Formula  Theory  Equilibrium interfacial distance d0 [Å]
Bi(0001) on SnO2(110) (rutile structure)  r2SCAN+rVV10  2.06
Ru(0001) on Ca-ended CaSnO3(010) (orthorhombic perovskite structure)  r2SCAN+rVV10  2.37
NiAl(110) on Hf-ended SrHfO3(010) (orthorhombic perovskite structure)  r2SCAN+rVV10  2.21
Cr(110) on CdF2(110) (fluorite structure)  r2SCAN+rVV10  1.39
Pt(111) on C(0001) (graphite structure)  r2SCAN+rVV10  3.43
Pt(111) on SnO2-ended BaSnO3(001) (cubic perovskite structure)  r2SCAN+rVV10  2.15
Ir(111) on NaCl(001) (rock salt structure)  r2SCAN+rVV10  2.71
NiAl(110) on LaAlO3(10−14) (rhombohedral perovskite structure)  r2SCAN+rVV10  2.10